First-principles data

When As5P3 [P1] (P1-ordered, unlike-pair fraction 75%) is calculated with r2SCAN+D3(BJ), the formation energy is 0.04 eV per atom.

When Nb2C [P-3m1] (+2% biaxial strain in the (11-20) plane, other dimensions held) is calculated with MACE-MPA-0 (machine-learned potential), the energy relative to the unstrained cell is 16.33 meV/atom and the mean in-plane stress, positive in tension is 8.684 GPa.

When Mn2Ga3 [P4/m] (nonmagnetic calculation) is calculated with LDA, the density of states within about 0.4 eV of the Fermi level is 1.164 states/eV per atom.

When Cd3Mg3S2Se4 [P3m1] (-2% uniaxial deformation along [11-20]) is calculated with r2SCAN, the mean electron effective mass is 0.19 electron masses.

We ran HSE06 on Sc3Hf2N4 [R-3m] (-0.5% uniaxial deformation along [0001]) and found that its density of states within about 0.2 eV of the Fermi level is 0.245 states/eV per atom, its energy relative to the unstrained cell is 0.315 meV/atom and its uniaxial stress, positive in tension is -1.577 GPa.

We ran PET-MAD-S 1.6 (machine-learned potential) on BaLaS2Br [P4/nmm] (remark: without LO-TO splitting) and found that its highest zone-center phonon frequency is 333 cm⁻¹.

We ran r2SCAN+rVV10 on V10Os [C2/m] and found that its volume is 13.1 Å³ per atom.

We ran r2SCAN on Zn4HgSeTe4 [P1] (+1.6% biaxial strain in the (001) plane) and found that its hole mass (harmonic mean over directions) is 0.190 m_e, its energy relative to the unstrained cell is 3.399 meV/atom and its mean in-plane stress, positive in tension is 1.220 GPa.

We ran WC on MoIr2Co [Amm2] and found that its net magnetic moment is 0.14 μB per atom.

When In4Al3P4Bi3 [R3m] is calculated with PBEsol, the volume is 27.9 Å³ per atom.

When CaZrSO6 [P312] is calculated with DD-r2SCANH, the theoretical smallest direct gap is 5.266 eV.

We ran r2SCAN on Bi2AsTe [R-3m] (remark: doubtful) and found that its density of states within about 0.2 eV of the Fermi level is 0.621 states/eV per atom and its mean Fermi velocity is 9.224 10⁵ m/s.